Simulation summary

When the point defect V_Ga (q = 0) (site 2 of 3) in In3Ga3S2Se4 [P3m1] (36-atom cell) is calculated with rVV10, the mean radial displacement of the defect's first coordination shell (positive outward) is -0.484 Å and the max. displacement of host atoms is 1.264 Å. We ran r2SCAN+rVV10 on Ni3Sn2Sb2 (010) [Cm] (10.1 Å film) and found that its E_surf is 1.16 J/m². When ZrPdAg [P63/mmc] is calculated with rev-vdW-DF2, the DOS within ~0.2 eV of EF is 0.688 states/eV per atom. When Al4TeS3Se2 [Cm] is calculated with r2SCAN meta-GGA, the me* is 0.41 m0. When the point defect V_Ba (q = 0) (8-fold site) in Ba3CaMg2 [P4/mmm] (24-atom cell) is calculated with HLE17, the DOS within ~0.4 eV of EF is 1.390 states/eV per atom. When the point defect V_Ta (q = 0) in LiTaCoAl [F-43m] (32-atom cell) is calculated with vdW-DF2 (remark: doubtful), the net spin magnetization integrated over the cell is 0.966 Bohr magnetons and the largest on-site spin moment is 0.104 Bohr magnetons. When the point defect P_S (site 2 of 2) in Cu2B2S3Se [C2] (1 in 12) is calculated with DFT-LDA (remark: doubtful: the moment doesn't fit the electron count, so bands are partly filled on this k-mesh), the computed width of the largest electronic gap close to EF is 1.333 eV and the computed energy gap between occupied and unoccupied states is 0.000 eV. We ran HSE12s on the (110) surface of RbAlO2 [I-42d] (7.9 Å film) and found that its computed smallest direct gap is 4.513 eV. We ran r2SCAN meta-GGA on the point defect V_S (q = 0) in shandite Ni3Pb2S2 (28-atom cell, from the pure elements) and found that its formation enthalpy is 2.97 eV. When a neutral H interstitial in Ca2AgIn5 [I4/mmm] (32-atom cell, from the pure elements) is calculated with MS-PBEl (remark: doubtful: it includes the strain energy of another functional's geometry), the formation enthalpy is 0.11 eV. We ran OFR2 on IrGaGe2 (110) [Cmcm] (10.7 Å film) and found that its DOS within ~0.2 eV of EF is 0.285 states/eV per atom. When the point defect Ga_Zn (q = 0) in ZnGaNO [Pmc21] (32-atom cell, from the pure elements) is calculated with HSE06 hybrid DFT (remark: doubtful: it includes the strain energy of another functional's geometry), the formation enthalpy is 0.87 eV. We ran HSE06 hybrid DFT on the point defect Pt_Ni (site 2 of 3) in Ba6Ni5O15 [R32] (1 in 5) and found that its computed width of the largest electronic gap close to EF is 2.167 eV, its computed energy gap between occupied and unoccupied states is 2.167 eV, its net spin magnetization integrated over the cell is 2 Bohr magnetons and its largest on-site spin moment is 1.698 Bohr magnetons. We ran PET-OMat-S (machine-learned potential) on Fe4Co2PtNi9 [Pmmm] and found that its bulk modulus is 154 GPa. We ran PET-MAD-S 1.6 (machine-learned potential) on TiTaSi [P4/nmm] and found that its C44 is 79.48 GPa and its Poisson's ratio (Hill) is 0.301. We ran PBEsol+U on HfTiZr2O2 [Pm] and found that its DOS within ~0.4 eV of EF is 0.365 states/eV per atom.